## DyPtAl (Pnma)
DFT (r2SCAN) results
electrical resistivity at 300 K: 34 micro-ohm cm

## CsCl-type RuSi (No. 221)
DFT-PBEsol results
electrical resistivity at 300 K: 4 micro-ohm cm

## DyMgB4 (Cmmm)
DFT (r2SCAN) results
electrical resistivity at 300 K: 10 micro-ohm cm

## SrCaNi2H6 (Fm-3m)
DFT-PBEsol results
electrical resistivity at 300 K: 3 micro-ohm cm

## cubic NiCuAl2 (No. 225)
DFT (r2SCAN) results
electrical resistivity at 300 K: 5 micro-ohm cm

## orthorhombic Ti3Ru2OsP3 (No. 38)
DFT (r2SCAN) results
electrical resistivity at 300 K: 257 micro-ohm cm

## tetragonal CoNiSi4 (No. 123)
DFT-PBEsol results
electrical resistivity at 300 K: 7 micro-ohm cm

## orthorhombic Ca3MgPd2Ag (No. 63)
DFT-PBEsol results
electrical resistivity at 300 K: 15 micro-ohm cm

## orthorhombic Tb2ReC2 (No. 62)
DFT (r2SCAN) results
electrical resistivity at 300 K: 55 micro-ohm cm

## orthorhombic LaSc2O4 (No. 63)
DFT (r2SCAN) results
electrical resistivity at 300 K: 57 micro-ohm cm

## hexagonal HoV6Sn6 (No. 191)
DFT (r2SCAN) results
electrical resistivity at 300 K: 87 micro-ohm cm

## tetragonal Pd4Au3In (No. 139)
DFT (r2SCAN) results
electrical resistivity at 300 K: 5 micro-ohm cm

## ScHfN2 (I41/amd)
DFT (r2SCAN) results
electrical resistivity at 300 K: 11 micro-ohm cm

## orthorhombic YTe2S (No. 63)
DFT (r2SCAN) results
electrical resistivity at 300 K: 16 micro-ohm cm

## hexagonal ScZrInN (No. 186)
DFT (r2SCAN) results
electrical resistivity at 300 K: 15 micro-ohm cm

## rhombohedral ZrTi2B4C (No. 166)
DFT (r2SCAN) results
electrical resistivity at 300 K: 6 micro-ohm cm